DFT results

## BN in F-43m, No. 216, Mn_B, ground-state configuration in each charge state
r2SCAN results
remark: the spin is unsure; not checked against measurements
lowest of the three principal elastic dipole components, charge +1, Fermi level pinned to the VBM (positive = lattice dilation): 19.5 eV
middle principal elastic dipole moment at charge +1, Fermi level at VBM (sign convention: positive expands the crystal): 19.5 eV
highest principal component of the elastic dipole tensor, P_max (charge state +1, Fermi level at the valence band maximum, positive for expansion of the host): 22.9 eV

## α-Ga2O3, As_Ga
r2SCAN results
net atomic charge of As from Bader analysis, defect charge state +2: 2.84 e
net atomic charge of As from Bader analysis, defect charge state 0: 1.76 e

## elementary step Mo(HN(CH3)2)(NH2)* → Mo(NH2)* + HN(CH3)2* over β-Mo2N(001) with mixed Mo/N termination
rev-vdW-DF2 results
remark: this method missed its lab check
activation barrier relative to the adsorbed reactant: 0.68 eV

## amorphous SiO2 with 4.1 OH per nm², MoF6 adsorbed on a full inhibitor layer of (dimethylamino)trimethylsilane (bound by SiMe3(NMe2) + H* → SiC3H9* + C2H7N; 2.8 per nm²), less one molecule per cell,, 1.45 nm² cell, gas at 10 Pa
transition-state theory on HSE06-D3(BJ)//r2SCAN+rVV10 results
remark: not checked against measurements; one patch of a glass that a learned potential made; the slab has a lower form; with estimated vibrations
log₁₀ of the equilibrium fractional surface coverage of the undissociated molecule at 400 °C, reactions excluded: -8.9

## gas-phase reaction Fe(chd)(CO)3 → Fe(CO)3 + chd, chd: 1,3-cyclohexadiene
ωB97M(2)//PBE0-D3(BJ) results
remark: not checked against measurements; far from the other functionals
BDE_298: 417.3 kJ/mol

## antipolar Pbca phase of ZrO2 with Ca substituted on 3.12% of the cation sites and 1.56% of the O sites vacant for charge compensation, in-plane cell vectors of the polar phase's (111) plane scaled by 0% biaxial strain, own orientation of lowest energy, one special quasi-random Zr31CaO63 cell
LDA results
remark: not checked against measurements
energy relative to the polar orthorhombic Pca2_1 film: -10.3 meV per formula unit

## the gas-phase dissociative electron attachment e⁻ + WOCl4(C2H4) → WOCl4⁻ + C2H4
r2SCAN-D4//ωB97X-D3(BJ) results
remark: not checked against measurements
0 K thermochemical threshold energy: -3.13 eV

## bare Ru(0001) as against amorphous SiO2 with 4.1 × 10¹⁴ OH/cm², initial uptake of (ethylcyclopentadienyl)(pyrrolyl)ruthenium after the inhibitor aniline (100 Pa; a full layer wherever it stays), precursor pressure of 10 Pa
transition-state theory on rev-vdW-DF2//r2SCAN+rVV10 (no better than guessing on published processes) results
remark: this method missed its lab check on sticking probabilities; first steps on ideal surfaces, not a film's selectivity; one patch of a glass that a learned potential made; the slab has a lower form; this approach missed its lab check on selectivity; uptake on Ru(0001) may be too high; uptake on SiO2 is rough
log10 of the uptake rate ratio of Ru(0001) to SiO2 at 250 °C: 5.6
log10 of the uptake rate ratio of Ru(0001) to SiO2 at 350 °C: 4.8

## gaseous SiCl2(thf), name: dichloro(tetrahydrofuran)silicon
ωB97M-V//ωB97X-D3(BJ) results
remark: not checked against measurements
vertical ionization energy: 8.39 eV
adiabatic ionization potential: 7.50 eV
adiabatic electron affinity (optimised anion fragmented but still loosely held together): 0.60 eV
VDE (anion optimizes to a loose complex of fragments): 1.56 eV

## SrCu2Ga in R-3m, No. 166
r2SCAN + spin-orbit coupling results
remark: not checked against measurements
combined area of the spin-up and spin-down Fermi surfaces: 24.8 Å⁻²
average Fermi velocity: 8.62 ×10⁵ m/s
DOS at EF: 0.472 states/(eV atom)

## gaseous CoI3⁺, rearranged, cation of: cobalt triiodide
ωB97M-V//ωB97X-D3(BJ) results
multiplicity of the most stable spin state: 4

## H2O adsorbed on the clean RuO2(110) surface, non-dissociative adsorption, θ = 0.85 nm⁻²
vdW-DF2 results
shortest interfacial O-Ru bond, adsorbate O to substrate Ru: 2.25 Å

## Be-doped rock-salt MgO (1 Be replacing Mg in 16 formula units), (001) film clamped to the lattice of NbN, space group Cm, pseudocubic axes a ≤ b
PBEsol results
remark: not checked against measurements; includes local shifts around the defects
mean Mg polar displacement ⟨ua⟩: 0.029 Å
site-averaged Mg polar displacement δb: 0.029 Å
average c-axis polar displacement of magnesium atoms: 0.012 Å
ionic polarization calculated from formal charges: 13.8 μC/cm2

## asymmetric Σ17 GB (1 -5 5)∥(-7 -1 1) in bcc Mo, θ = 61.9°, with O on an interstitial site, position 57 in the MLIP stability order of 60 sites (most stable = 1), coverage of 0.71 solute atoms per nm²
r2SCAN results
d_min(O-Mo): 2.06 Å
Bader charge on the oxygen solute: -1.28 e
Voronoi volume of the oxygen solute atom: 9.9 Å³

## ethyl alcohol adsorbed on an uncovered copper (100) surface, non-dissociative adsorption, θ = 0.99 nm⁻²
rev-vdW-DF2 results
remark: the same calculation in r2SCAN+rVV10 missed its lab check
electronic adsorption energy ΔE_ads, exothermic negative: -0.55 eV

## Ni2Si in Pnma, Cu on Si's site
r2SCAN results
defect relaxation volume (192-site supercell): 0.3 Å³
d_min(defect–Ni): 2.37 Å
Δr(Cu), displacement of the defect atom from the site centre: 0.11 Å
net atomic charge of the Cu defect atom from Bader analysis: 0.02 e

## (In, F) co-substituted perovskite SrTiO3 (1 In on Ti sites and 1 F on O sites per 8 formula units), lowest-energy configuration found, zero stress, space group P1, pseudocubic axes with a ≤ b ≤ c
PBEsol results
remark: the same calculation in r2SCAN+rVV10 missed its lab check; the cell is polar, so this may be a frozen ferroelectric's response; omits the quantum motion that keeps real SrTiO3 non-polar
soft-mode wavenumber along a: 65 cm^-1
ω_soft (E ∥ b): 54 cm^-1
wavenumber of the soft transverse optical phonon polarised along c: 131 cm^-1
fraction of the a-axis ionic permittivity due to the soft mode: 0.10
soft-mode fraction of the ionic dielectric tensor component ε_ion,bb: 0.12
soft-mode fraction of the ionic dielectric tensor component ε_ion,cc: 0.11

## amorphous In-Ga-Zn-O (In:Ga:Zn = 2:2:1), O atom (bonded to 1 In and 2 Ga; 3.22 Å from the defect) at interstitial H (charge +1; as a hydroxyl; nearest metals Ga at 2.3 Å, Zn at 2.5 Å, Zn at 2.9 Å, In at 3.0 Å and In at 3.1 Å)
LAK on r2SCAN geometries results
remark: such values missed their lab check; a learned potential made the glass
oxygen-17 quadrupolar coupling C_Q: -3.86 MHz

## reaction Ru(C2H5)Cp(CO)2* → Ru(CH3CH)Cp(CO)2* + H* on Ru(0001) precovered with 1.9 (Cp) per nm², A = 1.59 nm²
optB88-vdW//rev-vdW-DF2 results
remark: the same calculation in rev-vdW-DF2 missed its lab check on clean surfaces' barriers
activation barrier relative to the adsorbed reactant: 0.58 eV
energy of the activated complex relative to the reactant in the gas phase: -2.12 eV
change in transition-state energy from the clean surface, with both energies relative to the gas: 0.17 eV

## gaseous TiO, name: titanium monoxide
r2SCAN-D4//ωB97X-D3(BJ) results
remark: the singlet is spin-contaminated, so the true gap is probably about twice this
relative electronic energy of the singlet (triplet = 0): 0.48 eV

## gaseous Rh(Me-amd)(cod), name: (1,5-cyclooctadiene)(N,N'-dimethylacetamidinato)rhodium
binary-encounter-Bethe (BEB) theory on Hartree-Fock orbitals with an ωB97M-V threshold results
remark: not checked against measurements; Hartree-Fock's electronic state may differ from DFT's
Maxwellian-averaged ionization rate coefficient at an electron temperature of 2 eV: 1.6e-15 m³/s
Maxwellian-averaged ionization rate coefficient at an electron temperature of 3 eV: 9.8e-15 m³/s
Maxwellian-averaged ionization rate coefficient at an electron temperature of 5 eV: 5.5e-14 m³/s
Maxwellian-averaged ionization rate coefficient at an electron temperature of 10 eV: 2.7e-13 m³/s

## amorphous In-Ga-Zn-O (In:Ga:Zn = 1:3:6), O atom (bonded to 1 Ga and 3 Zn; 3.32 Å from the defect) at an O vacancy holding two H (charge 0; as two H on metals; the missing O was bonded to 1 Ga and 3 Zn; nearest metals Ga at 1.9 Å, Zn at 2.0 Å, Zn at 2.0 Å, Zn at 2.3 Å and Ga at 3.4 Å)
LAK on r2SCAN geometries results
remark: such values missed their lab check; a learned potential made the glass
oxygen-17 quadrupolar coupling C_Q: -2.66 MHz

## ScPtSi in Pnma, r2SCAN structure, axes b < a < c
HSE06 + Boltzmann transport with a constant mean free path results
remark: not checked against measurements
transverse orbital magnetoresistance Δρ/ρ at Bλ = 100 T nm (averaged over three axes): 1.4 %
transverse orbital magnetoresistance Δρ/ρ at Bλ = 1000 T nm (averaged over three axes): 33 %
longitudinal Lorentz-force magnetoresistance Δρ/ρ0 (three-axis mean, B × mean free path = 100 T nm): 0.83 %
longitudinal Lorentz-force magnetoresistance Δρ/ρ0 (three-axis mean, B × mean free path = 1000 T nm): 18 %

## NH2O⁻-induced splitting of Si(OH)F2-OSiH3 (SiO2 model cluster) at its Si–O bond under aqueous conditions, associative pathway, 3 additional explicit waters, etchant concentration 1 mol/L
DLPNO-CCSD(T)/CBS//B3LYP-D4 plus ωB97M-V/SMD solvation results
remark: this method missed its lab check
ΔG of the reactant complex vs. separated reactants (25 °C): -43.0 kJ/mol
free energy of activation from the separated reactants to the first transition state at 25 °C (Si–O bond formation with 2 hydrogen transfers): 11.3 kJ/mol
Gibbs energy change from the separated reactants to the first intermediate (adduct) at 25 °C: -59.7 kJ/mol
Gibbs free energy change ΔG on going from the separated reactants to the second TS (Si–O bond formation) at 25 °C: -9.8 kJ/mol
G_rel of intermediate 2 (adduct, 25 °C, reference: reactants at infinite separation): -21.0 kJ/mol
ΔG(TS3, Si–O cleavage) vs. separated reactants at 25 °C: 17.5 kJ/mol